Calculated properties

With DFT (r2SCAN), we obtain for a Ga atom (bonded to 4 O; 3.45 Å from the defect) at an O vacancy (charge 0; the missing O was bonded to 1 In and 3 Zn; nearest metals In at 1.6 Å, Zn at 1.8 Å, Zn at 2.2 Å, Zn at 2.6 Å and In at 3.2 Å) in InGaZnO₄ with an amorphous structure (remark: not checked against measurements; a learned potential made the glass; with the core hole its sign may differ) an initial-state Ga 1s core-level shift (CLS) from the mean Ga binding energy in the defect-free film of 0.02 eV and an initial-state gallium 1s core-electron binding energy minus that of the same atom without the defect of 0.03 eV.